Mg2CdS2Se (Cmc21), (010) surface, 10.7 Å film by MACE-MPA-0 (machine-learned potential) => surface energy 0.41 J/m²
W3MoSe4Te4 (P-6m2), neutral Se-on-Mo antisite, 48-atom cell by HSE06 => theoretical widest gap near the Fermi level 0.328 eV, theoretical gap between filled and empty levels 0.283 eV, net spin moment of the cell 0.001 μB, largest spin moment on one atom 0.010 μB
BaAgI3 (C2/m), (0 0 1) face, slab thickness = 20.3 Å by r2SCAN+D4 => electron affinity 2.19 eV
KSrBrI2 (Cmcm) by SevenNet-l3i5+D3(BJ) (machine-learned potential) => shear modulus (Hill average) 6.45 GPa, Young's modulus (Hill average) 17.12 GPa, Poisson's ratio (Hill average) 0.327
Cs2ZnSnSe4 (I-42m) by HSE06 => shear modulus (Hill average) 10.58 GPa, Young's modulus (Hill average) 26.79 GPa, elastic constant C11 31.82 GPa, elastic constant C12 9.62 GPa, elastic constant C13 5.42 GPa, elastic constant C33 77.45 GPa
BaCaCdPAs (Cmc21), (0 1 0) face, slab thickness = 8.6 Å by HSE06 => ionization energy 2.53 eV
Sr2Ni4GeSi (P-3m1), (10-10) face, slab thickness = 7.0 Å by WC => density of states within about 0.2 eV of the Fermi level 0.680 states/eV per atom
Sr2Pd4InGa (C2/c) by r²SCAN => density 7.119 g/cm³, mean distance to the nearest neighbour 2.723 Å, lattice constant a 8.928 Å, lattice constant b 11.74 Å, lattice constant c 8.288 Å, β of the conventional cell 122.5 °
SrLa2InN (P2/m), Ga atom occupying an In lattice site, on 1 of 6 sublattice sites by r2SCAN+SOC => density of states within about 0.4 eV of the Fermi level 0.501 states/eV per atom
CoCrO4 (Cmcm), (110) surface, 8.9 Å film by HSE12s => largest spin moment on one atom 2.728 μB
Ba2InGa7 (P-4m2) by HSE06 => density of states within about 0.4 eV of the Fermi level 0.238 states/eV per atom
SrAg2Al2 (I4/mmm), (1 0 0) face, slab thickness = 8.7 Å by SCAN+rVV10 => work function 3.60 eV
thulium vanadate (TmVO4) (I41/amd), (1 0 0) face, slab thickness = 7.1 Å by MACE-MPA-0 (machine-learned potential) => surface energy 0.63 J/m²
U2Pt2In (P4/mbm), (1 0 0) face, slab thickness = 11.5 Å by r²SCAN (remark: not the ground state) => magnetic moment 1.04 μB per atom
CaNi4O8 (R-3m), P substituting for O (site 2 of 2), 3.12% P by PBEsol (remark: doubtful: the moment doesn't fit the electron count, so bands are partly filled on this k-mesh) => density of states within about 0.4 eV of the Fermi level 0.558 states/eV per atom, spin polarisation near the Fermi level 36.21 %, net spin moment of the cell 6.652 μB, largest spin moment on one atom 1.261 μB
TaNb3Pd8 (Immm) by PBEsol (remark: doubtful: it relaxed to a cell whose proportions differ from the given one's by over 8%) => formation energy -0.41 eV per atom